First-principles data

rock-salt PbSe [Fm-3m]
functional: GGA-PBEsol
formation energy: -0.54 eV per atom
expt.: formation enthalpy = -102.9 kJ/mol (298 K)

Ru2CoAgAl4 [R-3m, #166]
functional: LDA
formation energy: -0.52 eV per atom

Hf4Ti3N7 [C2/m]
functional: r²SCAN
formation energy: -1.98 eV per atom

BaSnZr2O6 [P4/mmm, #123]
functional: SevenNet-0 (machine-learned potential)
formation energy: -2.78 eV per atom

InScO3 [C2/m, #12]
functional: SevenNet-0+D3(BJ) (machine-learned potential)
formation energy: -2.60 eV per atom

In6AlP4As3 [R3m, #160]
functional: WC
formation energy: -0.23 eV per atom

Ga2AlP2Sb [P3m1]
functional: PET-OMat-S (machine-learned potential)
formation energy: -0.31 eV per atom

Ti3PtSi4 [Pm, #6]
functional: PET-OMAD-S (machine-learned potential)
formation energy: -0.68 eV per atom

Cd6Se3TeS2 [P2]
functional: r²SCAN
formation energy: -0.64 eV per atom

ordered Sn0.5Ge0.4Si0.1 [Cm, #8]
functional: LDA
remark: doubtful: it includes the strain energy of another functional's geometry
formation energy: 0.06 eV per atom

IrMnO4 [Cmmm, #65]
functional: GGA-PBEsol
remark: not the ground state
formation energy: -1.30 eV per atom

ZrSiC2 [P3m1]
functional: GGA-PBE
formation energy: -0.07 eV per atom

CrMnO4 [Cmmm, #65]
functional: r²SCAN
remark: doubtful: it includes the strain energy of another functional's geometry
formation energy: -2.05 eV per atom

V6AsN2 [P312, #149]
functional: PET-OMAD-S (machine-learned potential)
formation energy: -0.63 eV per atom

Ru4Pt [P-3m1, #164]
functional: GGA-PBE
formation energy: 0.00 eV per atom

GeSnC2 [R3m]
functional: GGA-PBE
formation energy: 0.70 eV per atom

Y2PbZrO6 [R32, #155]
functional: r²SCAN
remark: doubtful: it includes the strain energy of another functional's geometry
formation energy: -3.07 eV per atom

CuNbO3 [R-3, #148]
functional: PBE+D2
remark: doubtful: it includes the strain energy of another functional's geometry
formation energy: -1.91 eV per atom

AgSbSSe [R3m]
functional: MACE-MPA-0 (machine-learned potential)
formation energy: -0.07 eV per atom

Ba4BiSb [Cmmm]
functional: GGA-PBE
formation energy: -0.82 eV per atom

rammelsbergite (NiAs2) [Pnnm]
functional: SevenNet-l3i5 (machine-learned potential)
formation energy: -0.27 eV per atom

cubic antiperovskite Sr3PbO
functional: LDA
formation energy: -1.79 eV per atom

Li2AuCl3 [P-3m1, #164]
functional: r2SCAN+SOC
remark: doubtful: it includes the strain energy of another functional's geometry
formation energy: -1.29 eV per atom

GaAlNSb [Pmm2]
functional: GGA-PBE
remark: doubtful: it includes the strain energy of another functional's geometry
formation energy: -0.11 eV per atom